First-principles data

At the RPBE//r²SCAN+rVV10 level, a full inhibitor layer of p-toluidine (bound by toluidine → C7H8N* + ½ H2) on clean TiN(100) surface (surface cell area 1.78 nm², 5.6 molecules nm⁻²) (remark: r2SCAN+rVV10 missed its lab check on layers' densities and losses) shows an average reaction energy per molecule of 0.88 eV.
At the r²SCAN+rVV10 level, a full inhibitor layer of (dimethylamino)trimethylsilane (bound by SiMe3(NMe2) → SiC5H14N* + ½ H2) on clean (10$\bar{1}$0) surface of ruthenium (surface cell area 0.92 nm², 2.2 molecules nm⁻²) (remark: this method missed its lab check on layers' densities and losses) shows an average reaction energy per molecule of -1.18 eV.